First-principles data

Within ωB97M-V//ωB97X-D3(BJ), the gas-phase dissociative ionization e⁻ + TaO2H → Ta(O)H⁺ + O + 2 e⁻ (remark: not checked against measurements; a ground state's spin is unsure) is found to have a thermochemical threshold at 0 K of 14.88 eV.
Within a collision-limit estimate on r2SCAN-D4//PBE0-D3(BJ), the gas-phase reaction ZrCl4(NH3) → ZrCl4 + NH3 (remark: not checked against measurements) is found to have a log₁₀ of the upper-bound high-pressure-limit rate coefficient in s⁻¹ at 200 °C of 7.1, a log₁₀ of the upper-bound high-pressure-limit rate coefficient in s⁻¹ at 300 °C of 8.7 and a log₁₀ of the upper-bound high-pressure-limit rate coefficient in s⁻¹ at 400 °C of 9.9.
acetic acid adsorbed on bare α-quartz SiO2(0001), closed by siloxane bridges (coverage 0.70 per nm², intact) was studied in RPBE-D3//r2SCAN+rVV10 (remark: not checked against measurements), where its adsorption energy (negative if bound) equals -0.33 eV.
Within RPBE//rev-vdW-DF2, the reaction Al(C2H5)3* → Al(C2H5)2* + C2H5* on Al/Ni-terminated NiAl(110) precovered with 5.3 C2H5 per nm² (0.94 nm² cell) (remark: counts from the reactant's rearranged layer; the top may be too high, as its layer is in a higher form than the reactant's) is found to have an apparent activation barrier, referenced to the gas-phase reactant of 4.04 eV.
Within RPBE//rev-vdW-DF2, the dissociation of adsorbed CH2C(CH)N into adsorbed CH2CCH and N on Ni/Si-terminated NiSi(010) (b < a < c setting) (remark: not checked against measurements) is found to have a ΔE_rxn (species adsorbed separately) of -0.83 eV.
an intermediate of the gas-phase reaction Zr(N(CH3)2)4 + cyclo[OSiH2OSiH2] → Zr(OSiH2OSiH2N(CH3)2)(N(CH3)2)3 (singlet, with both the old and the new bonds; second reactant: a molecular model of a siloxane ring of two Si; surface modeled: silica) was studied in ωB97X-D3(BJ), where its Zr–N separation for the bond that undergoes scission in the reaction equals 2.27 Å, its MBO(Zr–N) for the bond broken during the reaction equals 0.46, its Si–O separation for the bond that undergoes scission in the reaction equals 1.79 Å, its MBO(Si–O) for the bond broken during the reaction equals 0.73, its r_Zr–O (bond formed during the reaction) equals 2.25 Å and its MBO of the Zr–O bond that forms in the reaction equals 0.29.
the gas-phase dissociative ionization e⁻ + SnMe3(SiCl3) → SnMe2(SiCl3) + CH3⁺ + 2 e⁻ was studied in B2GP-PLYP-D3(BJ)//ωB97X-D3(BJ) (remark: not checked against measurements), where its thermochemical threshold at 0 K equals 12.64 eV.
Si substituting for one Ru atom in the top layer of the Al/Ru-terminated RuAl(110) surface was studied in rev-vdW-DF2 (remark: this method missed its lab check on pure metals), where its E_sub (Si replacing Ru, solid Si and Ru as references) equals -0.78 eV and its energy of segregation from the corresponding site 4.2 Å deep to this site (negative if favorable) equals -1.54 eV.
the gas-phase reaction e + FNO2 → FNO + O⁺ + 2e was studied in PBE0-D3(BJ)//ωB97X-D3(BJ) (remark: not checked against measurements), where its thermochemical threshold at 0 K equals 16.95 eV.
a HN(CH3)2 surface species on C54-TiSi2(131) with Si and Ti in the outermost layer (axis lengths a < b < c) was studied in RPBE//rev-vdW-DF2 (remark: the same calculation in rev-vdW-DF2 missed its lab check), where its adsorption energy E_ads (negative = bound) equals -0.93 eV and its ΔE_form with CH4, NH3 and H2 gases as the energy reference equals 1.26 eV.
the gas-phase dissociative electron attachment e⁻ + MoCpMe(CO) → MoMe(CO)⁻ + Cp was studied in ωB97M-V//ωB97X-D3(BJ) (remark: not checked against measurements; a ground state's spin is unsure), where its thermochemical threshold at 0 K equals 3.09 eV.
Within rev-vdW-DF2//r2SCAN+rVV10, CO2 adsorbed on fluorinated β-Ga2O3(010) with 2.9 terminal and 8.7 bridging F per nm² (coverage 0.73 per nm², intact) (remark: not checked against measurements; the surface is metastable, as it has a lower form) is found to have an adsorption energy (negative if bound) of -0.45 eV.
A Ge atom (bonded to 4 Ge at 2.42 Å; 2.2 Å into the Ge from the interface) in a stack of pseudomorphic Ge on Si(001) was studied in PBEsol ΔSCF on HSE06 geometries (remark: atoms' shifts narrowly missed their lab check; one small model of the interface), where its ΔE_B(Ge 2p) referenced to the average line position inside the germanium equals 0.02 eV, its Ge 2p XPS shift (initial-state part, referenced to the average peak position inside the Ge) equals 0.01 eV and its final-state term of ΔE_B(Ge 2p) relative to the mean line in the Ge interior equals 0.01 eV.
An ordered monolayer of the phosphonic acid C10H6F17O3P (R-PO(OH)2 → RPO3H* + ½ H2, R = 1H,1H,2H,2H-perfluorodecyl) on Mo(110) (clean surface) was studied in BEEF-vdW on rev-vdW-DF2 geometries (remark: not checked against measurements; a small difference, which magnifies errors), where its reaction energy per additional molecule as coverage goes from 2.38 to 2.86 nm⁻² (negative if favourable) equals -3.4 eV and its reaction energy per additional molecule as coverage goes from 2.86 to 3.58 nm⁻² (negative if favourable) equals -3.3 eV.
Ga on B's site in BN (space group F-43m) (neutral) was studied in HSE06 (partly with r2SCAN force constants) + T-matrix and Boltzmann transport (remark: the same calculation in r2SCAN missed its lab check), where its defect concentration for a 10% reduction in lattice thermal conductivity at 300 K equals 2.9e+18 cm^-3 and its defect concentration for a 50% reduction in lattice thermal conductivity at 300 K equals 6.1e+19 cm^-3.
Er-doped polar orthorhombic ZrO2 (Pca2₁) with Er on 6.25% of cation sites and charge-compensating vacancies on 1.56% of O sites ((001) film at +2% biaxial strain, one quasi-random Zr30Er2O63 cell) was studied in r2SCAN+rVV10, where its mean Er charge state from Bader partitioning, positive for electron loss equals 2.21 e, its mean Zr charge state from Bader partitioning, positive for electron loss equals 2.69 e and its mean O charge state from Bader partitioning, positive for electron loss equals -1.35 e.